Simulation summary

| Compound | Space group | Case | Theory | Remark | Result |
|---|---|---|---|---|---|
| clean AlN(101̄0) surface | - | B atom (in BF2; bonded to 2 F, and to N of the surface) of reacted BF3 (split into BF2 (on Al and N) and F (on Al)), coverage 1.08 per nm² | PBEsol ΔSCF on r2SCAN+rVV10 geometries | not checked against measurements; other products may be lower; less sure, as electrons probably drifted into a level that the hole pulls down | EB(B 1s) − EB(B 1s of B bonded to 3 F in gas-phase BF₃) -3.70 eV |
| 4H-SiC | - | aluminum-boron pair (Al(Si)–B(Si)), 4H polytype, charge 0, on the Si site with 4 C at 1.88 to 1.89 Å and the Si site with 4 C at 1.89 to 1.90 Å, atom: B with 3 C at 1.60 to 1.66 Å, part of the defect | HSE06 ΔSCF on r2SCAN geometries | such values missed their lab check, which had only other elements | B 1s core-level binding energy shift relative to substitutional B on the Si site in charge state -1 0.74 eV |
| dimer-reconstructed Si₀.₅Ge₀.₅(100) bearing OH on Si and H on Ge in all dimers, in an alternating left-right pattern along the row | - | B atom (bonded to 3 F, and to O of the surface) of intact adsorbed BF3, coverage 0.82 per nm² | PBEsol ΔSCF on r2SCAN+rVV10 geometries | not checked against measurements; one random arrangement of the alloy | EB(B 1s) − EB(B 1s of B bonded to 3 F in gas-phase BF₃) -3.78 eV |
| h-BN | P6₃/mmc, no. 194 | boron-magnesium pair (B(N)–Mg(B)), at the measured lattice, charge +1, atom: B with 2 N at 1.45 to 1.46 Å, 1.5 Å from the defect | HSE06 ΔSCF on r2SCAN geometries | such values missed their lab check, which had only other elements | B 1s BE shift vs. pristine crystal -0.41 eV |
| cubic diamond (C) | - | boron-sulfur pair (B(C)–S(C)), charge +1, atom: B with 3 C at 1.56 Å and 1 S at 1.72 Å, part of the defect | HSE06 ΔSCF on r2SCAN geometries | such values missed their lab check, which had only other elements; one k-point can split like atoms by about 0.3 eV | B 1s core-level binding energy shift relative to substitutional B on the C site in charge state -1 3.15 eV |
| rock-salt MgO | - | boron-nitrogen pair (B(Mg)–N(O)), charge 0, atom: B with 1 N at 1.41 Å, 2 O at 1.47 Å and 3 Mg at 2.35 to 2.45 Å, part of the defect | PBEsol ΔSCF on r2SCAN geometries | such values missed their lab check, which had only other elements | B 1s core-level binding energy shift relative to substitutional B on the Mg site in charge state +1 -1.82 eV |
| bare NiSi (010) substrate (Pnma axes, b < a, c) | - | B atom (bonded to 3 H, and to Si and 2 Ni of the surface) of intact adsorbed BH3, coverage 0.89 per nm² | PBEsol ΔSCF on r2SCAN+rVV10 geometries | not checked against measurements; the thin slab distorts; the surface is metastable, as it has a lower form | EB(B 1s) + Φ(adsorbate-free surface) − EB(B 1s of B bonded to 3 H in gas-phase BH₃) -4.52 eV |
| bare monoclinic ZrO2(-111) | - | B atom (bonded to 3 Cl, and to O of the surface) of intact adsorbed BCl3, coverage 0.75 per nm² | PBEsol ΔSCF on r2SCAN+rVV10 geometries | not checked against measurements | EB(B 1s) − EB(B 1s of B bonded to 3 Cl in gas-phase BCl₃) -2.32 eV |
| fluorinated ZnO(101̄0) surface of wurtzite, 11.9 F per nm² | - | B atom (in B2H6; bonded to 4 H) of reacted B2H6 (rearranged), coverage 0.75 per nm² | PBEsol ΔSCF on r2SCAN+rVV10 geometries | not checked against measurements; the surface is metastable, as it has a lower form; other products may be lower | chemical shift ΔEb of the boron 1s binding energy relative to boron bonded to 4 hydrogen atoms and to boron in B₂H₆ vapour -2.08 eV |
| clean m-HfO₂(001) | - | B atom (bonded to 4 H and B; 1.5 Å above the adsorbate-free surface's top heavy atom) of intact adsorbed B2H6, coverage 0.95 per nm² | PBEsol ΔSCF on r2SCAN+rVV10 geometries | not checked against measurements; the surface is metastable, as it has a lower form; at best metastable, as a reacted form is lower; a bond of the surface opens | chemical shift ΔEb of the boron 1s binding energy relative to boron bonded to 4 hydrogen atoms and to boron in B₂H₆ vapour -0.16 eV |